BaZnSb2 (I4/mmm) / r²SCAN / magnetic moment: 0.00 μB per atom
monoclinic CsCuCl3 (cesium copper chloride) (C2/c) / r2SCAN+rVV10 / magnetic moment: 0.00 μB per atom
monoclinic PbCu2Cl6 (lead copper chloride) (P2_1) / r2SCAN+rVV10 / magnetic moment: 0.00 μB per atom
monoclinic FeCl3 (iron chloride) (C2/c) / r2SCAN+U+rVV10 / magnetic moment: 0.00 μB per atom
FeOsCl8 (P2/c) / r2SCAN+U+rVV10 / magnetic moment: 0.00 μB per atom
rhombohedral LiSnSe2 (lithium tin selenide) (R-3m) / r2SCAN+rVV10 / magnetic moment: 0.00 μB per atom
GdPtSi (Pnma) / GGA-PBE / magnetic moment: 0.00 μB per atom
hexagonal Li5Pd intermetallic (P6_322) / r²SCAN / magnetic moment: 0.00 μB per atom